When Ag2CdSiSe3S [Pc] is calculated with r²SCAN, the formation energy per atom is -0.5 eV per atom.